Computed values

orthorhombic KLiY2Se4 (space group Cmcm) | HSE06 hybrid DFT | theoretical least direct gap: 2.49 eV | theoretical band gap with spin-orbit coupling: 2.18 eV | theoretical least direct gap with spin-orbit coupling: 2.46 eV
TiNiAl2 (space group P4/mmm) | r2SCAN meta-GGA | mean Bader charge (Ti): 0.75 e | mean Bader charge (Ni): -2.09 e | mean Bader charge (Al): 0.67 e